Computed values

| compound | symmetry | case | functional | remark | result |
|---|---|---|---|---|---|
| Ba4Mg3Cd | Im-3m | - | PBEsol+D3(BJ) | - | near-Fermi-level density of states (DOS, window half-width ≈ 0.4 eV) 0.960 states/eV per atom |
| MoCo2Ga | I4/mmm | - | PET-OMat-S (machine-learned potential) | - | VRH shear modulus G 67.82 GPa; E_Hill 183.4 GPa; stiffness matrix element C11 260.0 GPa; stiffness matrix element C12 184.5 GPa; stiffness matrix element C13 169.7 GPa; stiffness matrix element C33 289.7 GPa |
| Ir4Co3Ni3 | P4/mmm | superlattice period 1 + 1 | MGGAC | doubtful | magnetic moment 1.1 μB per atom |
| ScGaInAlN4 | P1 | superlattice period 2 + 2 | DD-r2SCANH | - | spectral reflectance at 589 nm 15.60 %; refractive index at a wavelength of 589 nm 2.305; k (589 nm) 0.000; refractive index at a wavelength of 193 nm 2.998; k (193 nm) 1.260 |
| SnGeSe4 | P2221 | 2 + 2 superlattice | DD-PBE0 | - | median energy of optical excitations 5.455 eV |
| Ti6CN2 | P-31m | - | hybrid DFT (HSE06) | doubtful | E_f -1.2 eV atom⁻¹ |
| MoWCoNi | P4/nmm | 1 + 1 superlattice | SCAN+rVV10 | - | magnetic moment 0.2 μB per atom |
| SiS2 | - | nanosheet, untwisted bilayer, S over a subsurface S site of the other layer | r2SCAN+D3(BJ) | - | EA 5.0 eV |